Simulation summary

Compound & Space group & Case & Theory & Remark & Result \\
\hline
Aurivillius-phase SrBi$_{2}$Ta$_{2}$O$_{9}$ & #36 & Er atom occupying a Ta lattice site & r²SCAN with HSE06 band edges & the host's gap is unsure; the carriers probably lie mostly on the host's atoms; 4f levels left out & (0/2-) charge transition level above the VBM 1.04 eV; (0/2-) charge transition level below the CBM 2.72 eV \\
BAs (F-43m) with 6.25% of the B atoms replaced by Cd (2.3×10²¹ cm⁻³) & - & periodic charge-neutral doping, pristine r2SCAN lattice constants, SOC not included & TASK on r²SCAN geometries & the same calculation in HSE06 missed its lab check & calculated band gap change of the undoped host at the same hole concentration in a jellium background 0.039 eV; optical effective mass for the same hole doping modelled by a uniform neutralising background instead of dopants 0.343 m₀; bare plasma frequency ω$_{p}$ of the pristine host at equal hole density in a uniform neutralising background 3.03 eV \\